- La2NiGa12 (P4/nbm): r2SCAN meta-GGA unscreened plasma energy of the conduction electrons 3.84 eV, minimum unscreened plasma energy over polarizations 2.25 eV, lowest plasmon energy 14.02 eV, solar absorptance of an opaque sample 37 %, visible light transmittance of a 10 nm film 16 %, spectral extent of optical hyperbolicity 0.00 eV
- Rh2Pt6Cu (C2/m): r2SCAN meta-GGA mean local plus induced spin moment per Rh atom 1.01 Bohr magnetons
- C19H18O3 (P-1): r²SCAN+rVV10 average Bader charge of C 0.14 e, average Bader charge of H 0.05 e, average Bader charge of O -1.19 e
- LiCe2CuO2Se2 (P-4m2): r²SCAN shifted to the HSE06 gap ordinary index n_o at 589 nm (E ⊥ c) 2.36, real part of the refractive index for E ∥ c at 589 nm 2.29
- NpOBr4 (I4/m): r²SCAN+rVV10 absolute local spin moment on Np including SOC 1.12 Bohr magnetons
- Ba2SrPt4Sn3 (P-4m2): r2SCAN meta-GGA volume 25.7 Å3/atom
- BaZrN2 (I-42d): r2SCAN meta-GGA Zr–N nearest-neighbor distance 2.08 Å, Ba–N nearest-neighbor distance 2.76 Å
- Mg14MnZn (Amm2): r2SCAN meta-GGA formation enthalpy 0.02 eV atom⁻¹